We ran r²SCAN ΔSCF on HSE06 geometries on the mean line of the regular In atoms inside the In0.5Ga0.5P in a stack of coherently strained In$_{0.5}$Ga$_{0.5}$P on GaAs(001) (remark: one small model of the interface; the alloy is an ordered stand-in) and found that its In 3d binding energy relative to gas-phase InCl$_{3}$ (solid referenced to the GaAs valence band maximum, gas to the vacuum level) is -9.21 eV.

We ran HSE06 (partly with r²SCAN force constants) + T-matrix and Boltzmann transport on a Ge atom occupying a Sb lattice site in aluminum antimonide (1×10²⁰ cm⁻³ of defects in the -1 charge state, neglecting phonon-carrier scattering) (remark: the same calculation in r2SCAN missed its lab check on dopants that give free carriers; the defect's scattering is probably a little low) and found that its reduction in lattice thermal conductivity at 300 K is 34 % and its additional thermal resistivity at 300 K is 7.6 m K/kW.

We ran HISS on interstitial O in amorphous In-Ga oxide (In:Ga = 1:1) (at a site where it rests at charge 0 as a peroxide ion, with O bonded to Ga at 1.90 Å, In at 2.18 Å, In at 2.53 Å, and O bonded to In at 2.13 Å, In at 2.43 Å, Fermi level at the conduction band minimum, against ½O2) (remark: a learned potential made the glass; not checked against measurements, and a related check on crystals missed; a single hole may be bound too weakly; one site in one model) and found that its charged-state formation energy (q = -1) is -0.11 eV.

We ran LAK on r²SCAN geometries on an O atom (bonded to 1 Ga and 3 Zn; 3.47 Å from the defect) at interstitial H (charge -1; as a hydroxyl; nearest metals Ga at 2.4 Å, Zn at 2.5 Å, Zn at 2.5 Å, Zn at 2.6 Å and Zn at 3.0 Å) in Ga-Zn-O in the amorphous phase (Ga:Zn at. ratio 1:2) (remark: such values missed their lab check; a learned potential made the glass; it may ionize in a larger cell; metals trap two of the electrons, and in HSE06 such forms are almost never as stable as charge +1) and found that its ¹⁷O NMR quadrupolar coupling parameter C_Q is -2.51 MHz.

When a vanadium atom occupying a Si lattice site in β-silicon nitride (defect conc. 1E20/cm3, q = -1, 2 unpaired e⁻, directional avg., excl. free-carrier scattering) is calculated with PBEsol (partly with r²SCAN force constants) + T-matrix and Boltzmann transport (remark: the same calculation in r2SCAN missed its lab check on dopants that give free carriers; the defect's scattering is probably a little low; leaves out scattering by the defect's spin or reorientation; this method makes the pure crystal's conductivity far too high), the k$_{L}$ (T = 200 K) is 93.3 W/m-K, the k$_{L}$ (T = 400 K) is 54.1 W/m-K and the k$_{L}$ (T = 600 K) is 39.3 W/m-K.

We ran ωB97M-V without VV10//ωB97X-D3(BJ) on gaseous RhCp(CO)(N2) (name: carbonyl(cyclopentadienyl)(dinitrogen)rhodium) and found that its μ$_{tot}$ is 1.91 D.

We ran r²SCAN on the shifted (110) APB in boron nitride [F$\bar{4}$3m] (translation state displaced in-plane from the ideal structure, recurring with a period of 30 Å) (remark: not checked against measurements) and found that its calculated BGN is 0.091 eV, its valence-band offset relative to the perfect crystal (positive when the edge is higher) is 0.019 eV and its conduction band offset relative to the perfect crystal (positive upward) is -0.073 eV.

We ran ωB97M-V//ωB97X-D3(BJ) on the gas-phase dissociation Ti(SMe)4⁺ (rearranged) → Ti(SMe)3 + SMe⁺ (remark: not checked against measurements) and found that its energy of dissociation at 0 K is 3.88 eV.

We ran a collision-limit estimate on ωB97M-V//PBE0-D3(BJ) on the gas-phase reaction VCl3(OEt) → VCl3 + OEt (remark: not checked against measurements; unsure, as CCSD(T) disagrees) and found that its log10 k$_{∞}$ (s⁻¹), upper bound, 200 °C is -13.2, its log10 k$_{∞}$ (s⁻¹), upper bound, 300 °C is -7.5 and its log10 k$_{∞}$ (s⁻¹), upper bound, 400 °C is -3.4.

When tetragonal P42/nmc HfO$_{2}$ co-doped with Sc on 3.12% of cation sites and F on 1.56% of anion sites (stress-free, Hf$_{31}$ScO$_{63}$F SQS supercell, one configuration) is calculated with DFT-LDA (remark: not checked against measurements), the ε$_{∞}$ (mean) is 5.18.

When an overlayer of NH$_{2}$ on Al-terminated Al$_{3}$Ti(110) (slab area 1.4 × 10⁻¹⁴ cm² per cell) is calculated with rev-vdW-DF2 (remark: the surface itself rearranges; may be far too high, as forms that rebuild the surface were set aside), the work function of the adsorbate-covered surface at 12.9 per nm² is 2.58 eV, the Bader net charge per adsorbed species (mean) at 12.9/nm² is -0.89 e, the work function of the adsorbate-covered surface at 15.0 per nm² is 2.23 eV and the Bader net charge per adsorbed species (mean) at 15.0/nm² is -0.87 e.

We ran HSE06 (relaxed in HSE06) on an O vacancy in amorphous In-Ga-Zn oxide (In:Ga:Zn = 2:1:1) (mean over samples, Fermi level at the conduction band minimum, against ½O2) (remark: a learned potential made the glass; not checked against measurements) and found that its formation energy at the most stable site in charge state +2 is 1.89 eV and its formation energy at the most stable site in charge state 0 is 2.34 eV.

We ran PBE0-D3(BJ) on gaseous AlMe2Cl(CO) and found that its molecular dipole is 2.93 D, its E$_{HOMO}$ is -7.67 eV, its calculated E$_{gap}$ (HOMO-LUMO) is 5.48 eV, its zero point energy is 209.7 kJ mol⁻¹, its absolute entropy at 298 K (standard state) is 410 J/(mol K) and its harmonic frequency of the strongest IR band is 2281 cm-1.

When an N atom (bonded to 3 H, and to Ru of the surface) of intact adsorbed NH3 on Ru(0001) with one hcp-bound O atom per four top-layer Ru atoms (2×2 periodicity) (surface coverage 0.99 nm⁻²) is calculated with r²SCAN ΔSCF on r²SCAN+rVV10 geometries (remark: not checked against measurements), the N 1s chemical shift from nitrogen bonded to 3 H in the free NH$_{3}$ molecule, vacuum-referenced by adding the adsorbate-free surface's work function is -0.20 eV, the initial-state contribution to ΔCEBE(N 1s) w.r.t. N bonded to 3 H in an isolated NH$_{3}$ molecule, with the work function φ of the adsorbate-free slab added is 3.08 eV and the final-state (FS) term of the N 1s CLS (ref. N bound to 3 H in NH$_{3}$ gas, adsorbate-free surface WF added) is -3.28 eV.

When the gas-phase reaction AlEt2 → AlEt + Et is calculated with a collision-limit estimate on CCSD(T)//PBE0-D3(BJ) (remark: not checked against measurements), the log10 k$_{∞}$ (s⁻¹), upper bound, 200 °C is 1.6, the log10 k$_{∞}$ (s⁻¹), upper bound, 300 °C is 4.7 and the log10 k$_{∞}$ (s⁻¹), upper bound, 400 °C is 6.9.

When an interstitially incorporated O$_{2}$ molecule in amorphous indium-zinc oxide (In:Zn molar ratio of 1:3) (averaged over sites neighbouring voids) is calculated with r²SCAN (remark: a learned potential made the glass; not checked against measurements, and a related check on crystals missed), the (0/2−) charge transition level below the CBM is 0.26 eV, the (0/−) charge transition level below the CBM is 0.43 eV and the (−/2−) charge transition level below the CBM is 0.09 eV.

We ran HISS on a P atom occupying a Hf lattice site in monoclinic hafnia [P2$_{1}$/c] (overall spin moment 1 μB when the defect charge is 0, 0 μB when it is -1) (remark: one charge is never the lowest (negative U); the host also self-traps holes; such barriers missed their lab check, and real ones can be far lower) and found that its hole capture barrier E$_{b}$ (classical, CCD, initial charge state q = -1) is 0.88 eV and its Marcus barrier for hole capture in charge state -1 is 0.58 eV.

We ran dielectric-dependent range-separated hybrid r²SCAN on a vacancy of Se beside a vacancy of Se across the layer in free-standing monolayer 1T-HfSe2 (remark: a shallow level, mostly set by the cell's size; depends on the cell's size; such values missed their lab check) and found that its (2+/+) charge transition level above the VBM is 1.20 eV, its (2+/+) charge transition level below the CBM is 0.85 eV, its ε(+2/+1) vs. vacuum is -5.29 eV, its (+/0) charge transition level above the VBM is 1.52 eV, its (+/0) charge transition level below the CBM is 0.53 eV and its ε(+1/0) vs. vacuum is -4.97 eV.

When the reaction H2(g) + Cl* → H* + HCl(g) (exchange with a surface group; the two bonds swap partners) at a surface Si atom on Cl-covered Si$_{0.5}$Ge$_{0.5}$(001)-2×1, coherently strained to Si (−2.0% in-plane strain) (slab model with a 2.36 nm² lateral cell) is calculated with r²SCAN+rVV10 (remark: not checked against measurements; one random arrangement of the alloy), the adsorption energy before reaction (negative if bound) is -0.03 eV, the net reaction energy including product desorption, from separated reactants to separated products is 0.77 eV, the reaction energy from separated reactants to adsorbed products, before desorption is 0.59 eV and the desorption energy E$_{des}$ (gaseous product) is 0.18 eV.

We ran r²SCAN-D4//ωB97X-D3(BJ) on the gas-phase dissociation IrFCl → IrCl + F (remark: not checked against measurements) and found that its dissociation energy at 0 K is 4.88 eV.

When the gas-phase dissociative ionization e⁻ + Se(OH)(OEt) → Se(OH) + OEt⁺ (rearranged) + 2 e⁻ is calculated with ωB97M-V//ωB97X-D3(BJ) (remark: not checked against measurements), the thermochemical threshold at 0 K is 8.63 eV.

When Cu at an interstitial site in arsenic selenide [C2/m] (chemical potentials referenced to the elemental phases) is calculated with r²SCAN+rVV10 with HSE06 band edges (remark: a lower state may be missing; not checked against measurements), the E$_{form}$ (E$_{F}$ at midgap) is 0.37 eV and the lowest-formation-energy charge state at midgap is 1 e.

When a La atom occupying a Zr lattice site in monoclinic zirconium dioxide [P2$_{1}$/c] (charge +1, spin 1, about C1 symmetry, nucleus: Zr with 7 O at 2.05 to 2.21 Å, 2.05 Å from the atom with the most spin) is calculated with HSE (remark: a lower, rearranged state exists; the isotropic part lacks core polarization), the axial hyperfine parameter b of ⁹¹Zr (defined by A∥ = a + 2b) is -0.37 MHz.

We ran r²SCAN+rVV10 on tetragonal P42/nmc ZrO$_{2}$ co-doped with Ta on 12.5% of cation sites and N on 6.25% of anion sites (stress-free, Zr$_{28}$Ta$_{4}$O$_{60}$N$_{4}$ SQS supercell, one configuration) and found that its density ρ is 6.597 g/cm³ and its effective polar phonon wavenumber is 219 cm-1.

We ran transition-state theory on PBEsol with r²SCAN+rVV10's prefactor on a single Rh adatom on bare InP(110) (remark: the same calculation in r2SCAN+rVV10 missed its lab check on barriers; it lies within the top layers, so is no ordinary adatom) and found that its jump rate per path in the next-easiest direction after the easiest at 25 °C is 4.8e-19 s⁻¹, its jump rate per path in the next-easiest direction after the easiest at 100 °C is 6.8e-13 s⁻¹, its jump rate per path in the next-easiest direction after the easiest at 250 °C is 7.1e-06 s⁻¹ and its jump rate per path in the next-easiest direction after the easiest at 400 °C is 0.055 s⁻¹.

We ran r²SCAN on an Y atom occupying an Al lattice site in B2 nickel monoaluminide [Pm$\bar{3}$m] (remark: not checked against measurements) and found that its isotropic elastic dipole (positive for lattice expansion) is 16.2 eV.

When the gas-phase reaction MoO2Br2 + C6H5OH → MoO(OC6H5)(OH)Br2 (second reactant: a molecular model of a phenolic hydroxyl; surface modeled: an oxidised carbon mask, or a resist) is calculated with r²SCAN-D4//ωB97X-D3(BJ) (remark: not checked against measurements), the H(products) − H(reactants) at 298 K is -37.7 kJ mol⁻¹.

When HCHO* → HCO* + H* on Ir(111) already carrying 3.9 × 10¹⁴ CH/cm² (slab area 1.03 × 10⁻¹⁴ cm² per cell) is calculated with RPBE//rev-vdW-DF2 (remark: any barrier to entering the layer is left out; the saddle is mainly another motion than the bond's breaking), the transition-state energy referenced to the vapour-phase reactant is 0.13 eV.

When the aqueous cleavage of the V-O bond of VO(OH)2-OVO(OH)2 (a cluster model of V2O5) by OH⁻ (3 further explicit waters, etchant at 1 mol/L, hydrolysis) is calculated with r²SCAN-D4/SMD//B3LYP-D4 (remark: this method missed its lab check; the change with temperature is unreliable; the metal has fewer neighbors than in many solids, so may react far more easily than its film; the metal may hold too few waters; ωB97M-V's barriers on metals are below measured ones; forms with a further bridge, which can be much lower, were left out), the log10 k (Eyring, per bond, k in s⁻¹, 80 °C, 1 M etchant) is 6.3.

We ran r²SCAN on the 12 Zn atoms in amorphous mixed oxide of indium, gallium and zinc in the atomic proportions 4:1:1 (no defects, quench #4) (remark: not checked against measurements; a learned potential made the glass) and found that its site-averaged Zn 1s binding energy shift ΔE$_{B}$ neglecting final-state effects for the 6 atoms with a first coordination shell of 4 O, relative to the overall Zn average is 0.00 eV and its site-averaged Zn 1s binding energy shift ΔE$_{B}$ neglecting final-state effects for the 6 atoms with a first coordination shell of 5 O, relative to the overall Zn average is 0.00 eV.

When C randomly substituted for N in zirconium mononitride [Fm$\bar{3}$m] (defect-to-lattice-site ratio 5.8:100, corresponding to 12% of the nitrogen positions) is calculated with r²SCAN on PBEsol geometries, the approx. Zr share of PDOS(E$_{F}$) is 83 %, the approx. N share of PDOS(E$_{F}$) is 16 % and the approx. C share of PDOS(E$_{F}$) is 2 %.

We ran B2GP-PLYP-D3(BJ)//ωB97X-D3(BJ) on gaseous TaCl2⁺ (triplet, cation of: tantalum dichloride) (remark: the singlet is spin-contaminated, so the true gap is probably about twice this) and found that its singlet–triplet splitting ΔE$_{ST}$ (singlet minus triplet, no ZPE) is 0.18 eV.